First-principles data

With harmonic transition-state theory on rev-vdW-DF2, we obtain for the reaction Ir(C2H4)2(Cp)* → Ir(cyclo[CCHCHCHCH])(C2H4)2* + H* on Ir(211) precovered with 7.7 NH per nm² (1.82 nm² surface supercell) (remark: this method missed its lab check on clean surfaces' barriers; an adsorbate's ring lies on the surface, and has nearly left its metal; may be too fast, as any rise to the separated fragments isn't counted) a log10 k_fwd (s⁻¹) at 200 °C of 7.7, a log10 k_fwd (s⁻¹) at 300 °C of 9.0 and a log10 k_fwd (s⁻¹) at 400 °C of 9.9.